First-principles data

HfGeO4 in P-4m2 | PBEsol (remark: doubtful: it includes the strain energy of another functional's geometry) | E_f -2.56 eV per atom
ordered Mg₀.₅Zn₀.₅Bi₂O₆ in #6, biaxial ε_∥ = -1.6%, (001) plane | PBE (remark: doubtful: the gap is so narrow that the bands may be crossed or inverted) | calculated band gap E_g 0.04 eV
Sc2Ge2S5 in P-3m1 | GW (G0W0 from PBE) | calculated band gap E_g 1.26 eV
palmierite-type Ba3Nb2O8 in R-3m | HSE06@PBE | calculated direct gap E_g,dir 6.236 eV
CaHgC₂O₆ in #148 | PBEsol (remark: without LO-TO splitting) | top zone-centre optical mode 1375 cm^-1
NbWS4 in Cm, -1.2% biaxial strain in the (100) plane | PBE+D3(BJ) | cell volume per atom 17.4 A^3/atom
TaMo in #65, biaxial ε_∥ = +1.5%, (100) plane | EAM (force field) | softest optical mode frequency at q = 0 (negative if unstable) 112.8 cm^-1
Sc₆ZnInC₂ in #123 | PBEsol | cell volume per atom 18.0 A^3/atom
Y₅Co₄Si₆ in #71 | PBE | E_f -0.73 eV per atom
3R-WS2 in R3m | LDA | second-order elastic constant C33 66.35 GPa | second-order elastic constant C44 28.37 GPa | Poisson's ratio (Hill) 0.201
NbWGeSi₃ in #38, biaxial ε_∥ = +3.6%, (100) plane | PBEsol | cell volume per atom 15.2 A^3/atom
B2 CoAl in Pm-3m | PBE | calculated band gap E_g 0.00 eV [experimental value: band gap 0 eV (metallic, no gap)]